Compound  Symmetry  System  Functional  Remark  Result
Ca6Ag16N  Im-3m  neutral C interstitial, 46-atom cell  DFT-PBEsol  -  near-Fermi-level density of states (DOS, window half-width ≈ 0.4 eV) 0.383 states/eV per atom
terbium diboride  No. 191  -  BLYP+U+SOC  -  total magnetic moment per atom 2.07 μB per atom
MgCdZnSe3  Imm2  Fe substituting for Zn, 1 in 5  DFT-PBEsol  -  computed energy gap between occupied and unoccupied states 0.000 eV
Fe₂Hf₃Si₄  No. 12  (010)-oriented surface, 3.9 Å thick  hybrid DFT (HSE06)  -  total magnetic moment per atom 0.45 μB per atom
V₄Mo₃  No. 166  -  rMS-RPBEl  doubtful: it includes the strain energy of another functional's geometry  ΔE_f -0.13 eV atom⁻¹
sodium hydrogen fluoride  No. 58  (001)-oriented surface, 6.9 Å thick  BLYP  -  E_vac − E_VBM 8.21 eV
β-plumbous oxide  -  Si atom occupying a Pb lattice site (Si_Pb), sublattice concentration 1/16  r2SCAN+rVV10  -  ΔE_sub -1.02 eV
Pt₄PdAu  No. 123  (110)-oriented surface, 7.9 Å thick  vdW-DF2  doubtful: it includes the strain energy of another functional's geometry  γ_surf 1.07 J/m²
AuCu₃Zn₄  No. 123  neutral Cu on the Au site (Cu_Au), calculated in a cell of 32 atoms  hybrid DFT (HSE06)  -  near-Fermi-level density of states (DOS, window half-width ≈ 0.4 eV) 0.212 states/eV per atom
Ba₂PdSe  No. 166  (11-20)-oriented surface, 4.6 Å thick  hybrid DFT (HSE06)  -  computed band gap E_g 1.49 eV
InGa₄AlAs₆  No. 143  -  PET-MAD-S 1.6 (machine-learned potential)  -  bulk modulus B_0 63 GPa
RhIn₆  No. 123  neutral In vacancy (V_In) (site 1 of 3), Rh-rich limit, 28-atom supercell  DFT (r2SCAN)  -  E_form -0.19 eV
V2W7  P-3m1  -  DFT (r2SCAN)  -  mean atomic volume 15.3 Å3/atom
Ni₄Cu  No. 87  -  DFT (r2SCAN)  -  total magnetic moment per atom 0.52 μB per atom
Ba₂MgS₂I₂  No. 139  Cl atom occupying an I lattice site (Cl_I), sublattice concentration 1/18  hybrid DFT (HSE06)  -  computed max. energy gap near E_F 3.341 eV; computed energy gap between occupied and unoccupied states 3.341 eV
L12 Pt₃Sn  -  Cd atom occupying a Pt lattice site (Cd_Pt), sublattice concentration 1/24  PET-OMat-S (machine-learned potential)  -  ΔE_sub 0.59 eV